Calculated properties

With PET-MAD-S 1.6 (machine-learned potential), we obtain for Ti3WCu2 in P4/mmm a bulk modulus B of 135 GPa.